Calculated properties

1. hexagonal SrSnSi3O9 (space group P-6c2, #188), (11-20)-oriented surface, top layer SiO2, then O, from the bulk band edges: r2SCAN meta-GGA ionization potential 8.22 eV
2. monoclinic MgCd2Te3 (space group Cc, #9), (101)-oriented surface, top layer MgCd2Te3, then MgCd2Te3, from the bulk band edges: HSE06 hybrid DFT ionization potential 5.99 eV
3. hexagonal Ba3NiRu2O9 (space group P6_3/mmc, #194), (0001)-oriented surface, top layer half a layer of Ni, then BaO3, from the bulk band edges: r2SCAN+U ionization potential 4.60 eV
4. monoclinic Ca2CuF8 (space group C2/m, #12), (110)-oriented surface, top layer F, then Cu, from the bulk band edges: HSE06 hybrid DFT (remark: The electron affinity lies outside the usual range, so it may be wrong) ionization potential 11.36 eV
5. tetragonal Bi3O2S3 (space group I4/mmm, #139), (001)-oriented surface, top layer S, then Bi, from the bulk band edges: r2SCAN+rVV10 ionization potential 4.74 eV
6. tetragonal AgZn2InS4 (space group I-42m, #121), (110)-oriented surface, top layer AgInS2, then Zn2S2, from the bulk band edges: HSE06 hybrid DFT ionization potential 6.36 eV
7. tetragonal YZnAsO (space group P4/nmm, #129), (102)-oriented surface, top layer ZnO, then As, from the bulk band edges: HSE06 hybrid DFT ionization potential 4.36 eV
8. monoclinic C13H14Cl2N2Pb (space group P2_1/m, #11), (10-1)-oriented surface, top layer Pb, then 2 H, from the bulk band edges: r2SCAN+rVV10 ionization potential 5.43 eV